With r²SCAN, we obtain for the (11-28) surface of yttrium zinc germanide (YZnGe) in P6_3/mmc, no. 194 a surface energy γ of 1.3 J m⁻².
Calculations on the (110) surface of YMg16Al12 intermetallic in I-43m, no. 217 with r²SCAN yield a surface energy γ of 0.7 J m⁻².
With r²SCAN, we obtain for the (01-18) surface of ZrNb2Fe9 in R-3m a surface energy γ of 2.5 J m⁻².
With r²SCAN, we obtain for the (10-10) surface of vanadium carbide (V2C) in P-3m1, no. 164 a surface energy γ of 3.5 J m⁻².
With r²SCAN, we obtain for the (100) surface of Fe5Si2B in I4/mcm, no. 140 a surface energy γ of 2.4 J m⁻².
Calculations on the (111) surface of Na2SnBi intermetallic in P4/mmm, no. 123 with r2SCAN+rVV10 yield a surface energy γ of 0.4 J m⁻².
With r²SCAN, we obtain for the (101) surface of Sr3Sn5 in Cmcm a surface energy γ of 0.5 J m⁻².
Calculations on the (120) surface of copper nickel oxide (CuNi3O6) in Cmmm, no. 65 with r²SCAN (remark: perhaps lowered by a distortion) yield a surface energy γ of 1.5 J m⁻².
Calculations on the (110) surface of scandium gallium oxide (Sc3GaO) in Pm-3m, no. 221 with r²SCAN yield a surface energy γ of 1.5 J m⁻².
With r2SCAN+rVV10, we obtain for the (105) surface of Y5Sb4Se in Immm, no. 71 a surface energy γ of 0.7 J m⁻².
With r2SCAN+rVV10, we obtain for the (10-17) surface of scandium hafnium nitride (ScHf4N5) in R-3m, no. 166 a surface energy γ of 2.1 J m⁻².
Calculations on the (30-31) surface of strontium tin oxide (SrSn3O4) in P-62c, no. 190 with r²SCAN (remark: may be polar) yield a surface energy γ of 0.6 J m⁻².
Calculations on the (102) surface of MgZnGe2P4 in I-4, no. 82 with r²SCAN yield a surface energy γ of 0.9 J m⁻².
With r2SCAN+rVV10, we obtain for the (12-32) surface of calcium iridium oxide (Ca4IrO6) in R-3c, no. 167 a surface energy γ of 1.4 J m⁻².
With r2SCAN+rVV10, we obtain for the (211) surface of Ce5Sn3 intermetallic in I4/mcm, no. 140 a surface energy γ of 1.0 J m⁻².
With r²SCAN, we obtain for the (-111) surface of Ca7Zn24PtO32 in P1 a surface energy γ of 0.8 J m⁻².
Calculations on the (01-18) surface of ordered Sr0.25Ca0.75O in R-3m, no. 166 with r²SCAN yield a surface energy γ of 0.7 J m⁻².
With r2SCAN+U, we obtain for the (110) surface of CrGeSbO6 in P42nm a surface energy γ of 1.4 J m⁻².
With r2SCAN+rVV10, we obtain for the (102) surface of kesterite Cu2ZnSnSe4 in I-4, no. 82 a surface energy γ of 0.6 J m⁻².
With r²SCAN, we obtain for the (20-1) surface of Ga8Nb7SbO32 in Cm, no. 8 a surface energy γ of 0.8 J m⁻².
With r²SCAN, we obtain for the (11-23) surface of cadmium sulfide (CdS) in P6_3mc, no. 186 (remark: may be polar) a surface energy γ of 0.6 J m⁻².
Calculations on the (001) surface of La2GeS in I4_1/amd, no. 141 with r2SCAN+rVV10 yield a surface energy γ of 0.8 J m⁻².
With r²SCAN, we obtain for the (120) surface of palladium boride (Pd13B2) in P-1, no. 2 a surface energy γ of 1.6 J m⁻².
Calculations on the (101) surface of melilite-type Ba2MnGe2O7 with r²SCAN yield a surface energy γ of 0.8 J m⁻².